DFT results

zincblende GaSb [F-43m, #216] / r2SCAN+rVV10 / bulk elastic modulus: 56 GPa; vs experiment: bulk modulus 56 GPa (zincblende)
Hg2Ge2As3P(201) slab [C2, #5] / DFT-r2SCAN / specific surface energy: 0.49 J m⁻²
YNiAl [P-62m, #189] / DFT-r2SCAN / bulk elastic modulus: 99 GPa
Ca3InN [Pm-3m, #221] / DFT-r2SCAN / modulus of rigidity (G): 38 GPa / elastic modulus: 91 GPa